Crystal & Symmetry & Case & Functional & Remark & Result \\
\hline
IrAsTe & P2$_1$3 & neutral iridium antisite on the tellurium site, periodic cell with 48 atoms & LDA & - & net spin moment of the cell 0.992 μB; largest spin moment on one atom 0.388 μB \\
LaCoAl & Pbcm & iridium-on-cobalt substitution, 1 out of 8 & MACE-MPA-0 (machine-learned potential) & - & substitution energy -1.28 eV \\
Sr2Au2PAs & P-6m2 & neutral Au vacancy (next to 3 As), 24-atom cell & LDA & doubtful & net spin moment of the cell 0.272 μB; largest spin moment on one atom 0.041 μB \\
V$_5$Ru$_2$(100) & C2/m & film 13.9 angstroms in thickness & r²SCAN+SOC & - & work function 3.98 eV \\
Ta4AlC3 & P63/mmc & Cl substituting for C (site 1 of 2), 16.7% Cl & PBEsol & - & density of states within about 0.4 eV of the Fermi level 0.358 states/eV per atom \\
Ca$_3$Ag$_2$Zn & P4/mmm & zirconium-on-calcium substitution (next to 4 Ag and 4 Zn), 1 out of 12 & r2SCAN & - & density of states within about 0.4 eV of the Fermi level 0.611 states/eV per atom \\
Zr$_8$CN$_2$(010) & C2/m & film 7.7 angstroms in thickness & r2SCAN & - & mean distance to the nearest neighbour 2.168 Å; distance between the film's outermost nuclei 7.132 Å; shortest distance between two atoms 2.129 Å \\
Sr$_2$Pt$_4$Zn$_3$Al & P-4m2 & copper-on-platinum substitution (site 2 of 3), 12.5% Cu substitution & PBEsol & - & density of states within about 0.4 eV of the Fermi level 0.387 states/eV per atom \\
Ti$_3$InS$_6$ & P-3m1 & oxygen-on-sulfur substitution (site 1 of 3), 1 out of 24 & HSE06 & - & density of states within about 0.4 eV of the Fermi level 0.279 states/eV per atom \\
CdSnAsSb & Cm & - & LDA & - & volume 30.5 Å³/atom \\
Hf2TaMoSi2 & Pmc21 & - & r²SCAN+D3(BJ)-ATM+SOC & - & density of states within about 0.4 eV of the Fermi level 0.268 states/eV per atom \\
Zr$_6$CoSn$_2$ & P-62m & - & HSE06 & - & density of states within about 0.4 eV of the Fermi level 0.753 states/eV per atom \\